BPSe₄ (I222)
functional: rev-vdW-DF2
density: 4.00 g/cm³
energy above competing phases: 134 meV/atom

CdZn(OH)₄ (P3̄m1)
functional: r²SCAN+rVV10
density: 4.65 g/cm³
energy above competing phases: 34 meV/atom
cohesive energy: 3.57 eV/atom

GeHPO₃·H₂O (P1)
functional: r²SCAN
density: 2.67 g/cm³
energy above competing phases: 84 meV/atom
cohesive energy: 4.20 eV/atom

thallium(I) fluoride (TlF) (P4/nmm)
functional: r²SCAN+rVV10
density: 9.12 g/cm³
energy above competing phases: -237 meV/atom
cohesive energy: 3.51 eV/atom
experiment: TlF (Pbcm): cohesive energy 582 kJ/mol (heats of formation); TlF (α): density 8.36 g/cm³

ZrTiGeO₆ (P312)
functional: r²SCAN
density: 5.27 g/cm³
energy above competing phases: 73 meV/atom
cohesive energy: 6.38 eV/atom

Na₅Li₄Ta₃S₁₂ (P2/c)
functional: r²SCAN
density: 3.87 g/cm³
energy above competing phases: 7 meV/atom
cohesive energy: 4.32 eV/atom

alpha-lithium nitride
functional: r²SCAN
density: 1.33 g/cm³
energy above competing phases: -252 meV/atom
cohesive energy: 2.83 eV/atom
experiment: density 1.27 g/cm³ (hexagonal, 298 K)

La₂Al (I4/mcm)
functional: PBE
density: 5.62 g/cm³
energy above competing phases: 49 meV/atom
cohesive energy: 4.19 eV/atom
states at Fermi level: 1.16 per eV per atom

K₂LiCuTe₂ (P4̄m2)
functional: r²SCAN+rVV10
density: 4.06 g/cm³
energy above competing phases: 35 meV/atom
cohesive energy: 3.04 eV/atom

hydrogen chloride (HCl) (R3̄c)
functional: r²SCAN+D4
density: 1.54 g/cm³
energy above competing phases: 19 meV/atom
experiment: HCl (cubic, Fm-3m): density 1.469 g/cm³ (107 K)

palladium ditelluride (PdTe₂) (Pa3̄)
functional: PBEsol
density: 8.46 g/cm³
states at Fermi level: 0.36 per eV per atom
experiment: PdTe2 (Cd(OH)2 (C6) type, P-3m1): density 8.33 g/cm³ (single crystal, pycnometry)

PaIrPt₂ (P4/mmm)
functional: r²SCAN
density: 19.35 g/cm³
energy above competing phases: 23 meV/atom
cohesive energy: 7.22 eV/atom
states at Fermi level: 0.12 per eV per atom

Mo₂SBr₂ (Cmcm)
functional: r²SCAN+rVV10
density: 5.54 g/cm³
energy above competing phases: -30 meV/atom
cohesive energy: 4.43 eV/atom
experiment: density 5.656 g/cm³ (single crystal, 297 K, X-ray density, single-crystal XRD)

Sc5Pt2 (Ibam)
functional: r²SCAN
density: 7.12 g/cm³
energy above competing phases: 25 meV/atom
cohesive energy: 5.37 eV/atom
states at Fermi level: 0.93 per eV per atom

CsGaSe2-mC16 (C2/c)
functional: r²SCAN+rVV10
density: 4.50 g/cm³
cohesive energy: 3.46 eV/atom

filled skutterudite LaPt₄Ge₁₂
functional: r²SCAN
density: 9.16 g/cm³
energy above competing phases: 10 meV/atom
cohesive energy: 4.72 eV/atom
states at Fermi level: 0.59 per eV per atom